| Crystal | Space group | System | Functional | Remark | Result |
|---|---|---|---|---|---|
| diamond cubic Si | Fd-3m | Ge on Si's site next to Zn on Si's site, net spin 1 μB at charge -1 and 0 μB at charge -2 | DD-r2SCAN + one-dimensional multiphonon theory with HSE06 coupling | the carrier changes its orbital on the way; such values missed their lab check badly, and real capture can be far faster | electron-capture cross section of the -1 charge state at room temperature, direct multiphonon process 6.6e-19 cm² |
| dissociation of adsorbed Ta(CH3OH)(CH3O)2N to adsorbed Ta(CH3O)2N and CH3OH on N-terminated ε-TaN(10-11) | - | - | RPBE//rev-vdW-DF2 | the barrier may be too low, as DFT didn't follow the whole path | transition-state energy relative to the adsorbed reactant 0.12 eV |